## ordered Ge0.3125Si0.6875 (P3m1, No. 156), substitutional As on the Ge site (As_Ge) (site 3 of 5), 1 in 20
r2SCAN+SOC results
calculated energy gap between occupied and unoccupied states: 0.000 eV

## AlB2P3 (Pmm2, No. 25), neutral P vacancy (V_P) (next to 4 B), 48-atom cell
DFT (LDA) results
calculated energy gap between occupied and unoccupied states: 0.000 eV

## Sn2GeSi9 (Pmm2, No. 25)
DFT (r2SCAN) results
calculated energy gap between occupied and unoccupied states: 0.144 eV

## Ta2Te2Se, two-dimensional crystal
DFT (LDA) results
calculated energy gap between occupied and unoccupied states: 0.000 eV

## PdFr2Se2 (Immm, No. 71), substitutional Cl on the Se site (Cl_Se), 1 in 14
DFT-PBEsol results
calculated energy gap between occupied and unoccupied states: 0.060 eV

## ordered In0.875Al0.125P0.75As0.25 (R3m, No. 160), neutral P vacancy (V_P) (site 6 of 6), 48-atom cell
hybrid DFT (HSE06) results
calculated energy gap between occupied and unoccupied states: 0.000 eV
highest spin moment of any atom: 0.117 Bohr magnetons

## 2H-WSe2 (P63/mmc), Pt substituting for W, 25% Pt
DFT (r2SCAN) results
calculated energy gap between occupied and unoccupied states: 0.000 eV

## MgC2 (P42/mnm, No. 136), substitutional Ge on the Mg site (Ge_Mg), 1 in 16
SCAN+rVV10 results
calculated energy gap between occupied and unoccupied states: 1.444 eV